Q: What does r2SCAN+rVV10 give for monoclinic Ge1 In2 Li2 Se6 (space group Cc)?
A: The electrons per atom (filled shells, In 5s) is 1.0, the band centre from the valence band top (filled shells, In 5s) is -5.53 eV, the electrons per atom (filled shells, In 5p) is 1.6, the electrons per atom (filled shells, Ge 4s) is 1.2, the band centre from the valence band top (filled shells, Ge 4s) is -9.26 eV and the electrons per atom (filled shells, Ge 4p) is 2.3.

Task: estimate the DFT (r2SCAN) result for hexagonal Ir1 Ni2 Sc3 Sn3 (space group P-62m).
Answer: elastic constant (C11) 205 GPa, elastic constant (C12) 86.7 GPa, elastic constant (C13) 104 GPa, elastic constant (C33) 123 GPa and elastic constant (C44) 77.1 GPa

Task: estimate the DFT (r2SCAN) result for Hf4PdZn3 (space group P4/mmm).
Answer: reflectance (450 nm) 51 %, reflectance (550 nm) 56 %, reflectance (633 nm) 58 % and reflectance (650 nm) 58 %

Task: estimate the r2SCAN+rVV10 result for monoclinic S5 Sb1 Y5 (space group C2/m).
Answer: wavelength (dip in reflectance) 680 nm and reflectance (dip in reflectance) 5 %